DFT results

additional F atom in a-Ir45Ta55, averaged over structural models, ZPE neglected by RPBE on rescaled r2SCAN geometries (remark: not checked against measurements; a site's energy may be too low, if the glass itself settled; a most stable site has a host atom moved to another place, and a lower one may have been missed; the search's rougher settings may have chosen the wrong site or path; a learned potential made the glass) → solution energy at the most stable site (per atom, from F2 gas) -2.21 eV
additional S atom in a-Ta2N, in one cell, at the most stable site, with nearby atoms Ta 2.38, Ta 2.39, Ta 2.41, Ta 2.47, Ta 2.53, Ta 2.62, Ta 2.93 Å away, without zero-point energy by PBEsol on rescaled r2SCAN geometries (remark: not checked against measurements; a most stable site has a host atom moved to another place, and a lower one may have been missed; a learned potential made the glass) → solution energy at the most stable site (per atom, from triplet S2 gas) -2.77 eV
an extra He atom in amorphous W2N, in one cell, at the most stable site, with nearby atoms N 2.14, N 2.26, N 2.38, N 2.45, W 2.57, W 2.82, W 2.85, W 2.86, W 2.95, W 3.23, W 3.23, W 3.27 Å away, without zero-point energy by PBEsol on rescaled r2SCAN geometries (remark: not checked against measurements; a cell of the glass isn't fully settled; a learned potential made the glass) → solution energy at the most stable site (per atom, from He gas) 0.92 eV
an extra H atom in amorphous Ta4N, mean over cells, without zero-point energy by r2SCAN (remark: not checked against measurements; a learned potential made the glass) → solution energy at the most stable site (per atom, from H2 gas) -0.56 eV
additional He atom in a-Ti42Si8N50, averaged over structural models, ZPE neglected by PBEsol on rescaled r2SCAN geometries (remark: not checked against measurements; a cell of the glass isn't fully settled; a most stable site has a host atom moved to another place, and a lower one may have been missed; a learned potential made the glass) → solution energy at the most stable site (per atom, from He gas) 0.37 eV
additional S atom in a-W2N, in one cell, at the most stable site, with nearby atoms W 2.35, W 2.37, W 2.47, W 2.49, W 2.53, N 2.62, N 2.66 Å away, without zero-point energy by RPBE on rescaled r2SCAN geometries (remark: not checked against measurements; a site's energy may be too low, if the glass itself settled; a cell of the glass isn't fully settled; a most stable site has a host atom moved to another place, and a lower one may have been missed; a learned potential made the glass) → solution energy at the most stable site (per atom, from triplet S2 gas) -1.22 eV
additional C atom in a-Ta50C25N25, in a single cell, at the most stable site, nearest Ta atoms at 2.21, 2.22, 2.30, 2.30, 2.31, 2.35 Å, bare DFT energy without ZPE by PBEsol on rescaled r2SCAN geometries (remark: not checked against measurements; a learned potential made the glass) → solution energy at the most stable site (per atom, from diamond) -0.49 eV
an extra Ar atom in amorphous Ta36Si14N50, in one cell, at the most stable site, with nearby atoms N 2.69, Ta 2.72, Ta 2.75, N 2.78, N 2.88, N 2.88, Ta 3.11, Ta 3.38 Å away, without zero-point energy by PBEsol on rescaled r2SCAN geometries (remark: not checked against measurements; a most stable site has a host atom moved to another place, and a lower one may have been missed; a learned potential made the glass) → solution energy at the most stable site (per atom, from Ar gas) 1.42 eV
an extra O atom in amorphous Ni50Ta50, mean over cells, without zero-point energy by RPBE on rescaled r2SCAN geometries (remark: not checked against measurements; the glass itself settled at a site, which makes this unsure; a most stable site has a host atom moved to another place, and a lower one may have been missed; a learned potential made the glass) → solution energy at the most stable site (per atom, from triplet O2 gas) -3.27 eV
an extra Cl atom in amorphous TaC, in one cell, at the most stable site, with nearby atoms Ta 2.57, Ta 2.62, Ta 2.73, C 2.79, Ta 2.81, C 2.85, C 2.89, C 2.94, Ta 3.15 Å away, without zero-point energy by r2SCAN (remark: not checked against measurements; the glass itself settled at a site, which makes this unsure; a cell of the glass isn't fully settled; a most stable site has a host atom moved to another place, and a lower one may have been missed; a learned potential made the glass) → solution energy at the most stable site (per atom, from Cl2 gas) -1.60 eV
an extra F atom in amorphous W36Si14N50, in one cell, at the most stable site, with nearby atoms Si 1.64, W 2.22, N 2.58 Å away, without zero-point energy by PBEsol on rescaled r2SCAN geometries (remark: not checked against measurements; the glass itself settled at a site, which makes this unsure; a most stable site has a host atom moved to another place, and a lower one may have been missed; a learned potential made the glass) → solution energy at the most stable site (per atom, from F2 gas) -3.80 eV
additional F atom in a-Ru70Ta30, in one cell, at the most stable site, with nearby atoms Ta 2.08, Ta 2.10, Ru 2.33, Ru 2.35 Å away, without zero-point energy by RPBE on rescaled r2SCAN geometries (remark: not checked against measurements; a learned potential made the glass) → solution energy at the most stable site (per atom, from F2 gas) -1.50 eV